First-principles data

Cu, film with its surfaces parallel to the (0001) planes, ≈8 Å thick, Cu → Rh substitution at the outermost Cu sites by PBEsol → DOS near EF (about ±0.2 eV) 0.986 states/eV per atom
TaMoC₂ (space group P-6m2), (11-20) face, thickness t = 4.4 Å by LDA → DOS near EF (about ±0.2 eV) 0.652 states/eV per atom
Zr2Ga (space group I4/mcm), (101) surface, 6.3 Å film by r²SCAN → DOS near EF (about ±0.2 eV) 0.903 states/eV per atom
4H-Ag, (0001) face, thickness t = 7.3 Å by r²SCAN → DOS near EF (about ±0.2 eV) 0.287 states/eV per atom